Calculated properties

ωB97M-V without VV10//ωB97X-D3(BJ) run on gaseous MoMeCl3, name: trichloro(methyl)molybdenum finished: dipole moment = 1.51 D
LAK on r2SCAN geometries run on amorphous InGaZnO4 of low density (4.75 g/cm³), O atom (neighbours Zn at 1.83 Å (which has 3 O), Ga at 1.88 Å (4 O), In at 2.08 Å (4 O); 3.21 Å from the defect) at an O vacancy (charge +2; the missing O was bonded to 2 In and 1 Zn; nearest metals Zn at 2.4 Å, Zn at 2.8 Å, In at 2.9 Å, Ga at 3.9 Å and Zn at 4.0 Å) (remark: such values missed their lab check; a learned potential made the glass; includes a lasting rearrangement of the glass) finished: quadrupole coupling C_Q of ¹⁷O = 4.56 MHz, field-gradient asymmetry η = 0.17